First-principles data

## trigonal Mg₂O₄Si (P3̄m1), niobium atom occupying a magnesium lattice site (site 2 of 2), substituted fraction x = 1/12
HSEsol results
theoretical width of the largest electronic gap close to EF: 4.153 eV
theoretical highest occupied to lowest unoccupied eigenvalue gap: 1.977 eV
cell spin magnetic moment: 3 μ_B
max. atomic spin moment ms: 1.697 μ_B
lab value: undoped Mg2O4Si (forsterite, Pnma): band gap 7.8 eV

## In3Ga2As4Sb (Cm), neutral Ga-on-In antisite (site 2 of 3), 30-atom cell
evGW@r2SCAN results
theoretical width of the largest electronic gap close to EF: 0.414 eV
theoretical highest occupied to lowest unoccupied eigenvalue gap: 0.414 eV